Within hybrid DFT (HSE06), a silicon dangling bond with three carbon back bonds near the interface between SiO2 and the polar surfaces of 4H-SiC (0.8 Å into the 4H-SiC from interface 1, the Si face, (0001), of 4H-SiC against SiO2, total charge -1, reaction: Si-H + H in a bond of the channel → bare Si + H2) (remark: one path at one site in one model; the bonds that change differ from those named; an end point may not be fully relaxed; more than one step, with one saddle converged; this method missed its lab check) is found to have an energy of the transition state relative to the neutral dangling bond alone, H2 in the gas and an electron at the conduction edge of 4H-SiC of 1.08 eV.